| Crystal | Symmetry | Theory | Mean net atomic charge of Sc from Bader analysis [e] | Mean net atomic charge of Ru from Bader analysis [e] | Mean net atomic charge of Ga from Bader analysis [e] | Mean net atomic charge of Al from Bader analysis [e] | Mean net atomic charge of Ge from Bader analysis [e] |
|---|---|---|---|---|---|---|---|
| AlGa₂RuSc₃Ge₂ | Amm2, #38 | r2SCAN meta-GGA | 1.54 | -2.24 | -0.14 | 1.53 | -1.82 |